Q: What does DFT-r2SCAN give for Co1 Sb2 W1 (P6_3/mmc)?
A: The formation energy is 0.33 eV per atom.

Task: estimate the DFT-r2SCAN result for Zn7 Zr6 (R-3m).
Answer: elastic constant C33 184.4 GPa, elastic constant C44 55.62 GPa, Poisson's ratio (Hill average) 0.276, longitudinal speed of sound in a polycrystal 5.040 km/s, transverse speed of sound in a polycrystal 2.805 km/s and elastic Debye temperature 356.9 K